## YCu2ScTe4 in P3m1
r2SCAN+rVV10 results
pressure dependence of the mean index of refraction d⟨n⟩/dP: 24.96 10⁻³ per GPa
highest photoelastic stress coefficient: 53.01 per TPa
max. AOFM for longitudinal acoustic waves: 62.87 10⁻¹⁵ s³/kg
maximum n⁷p²/(ρv) for Brillouin scattering: 4095.1 10⁻⁹ m² s/kg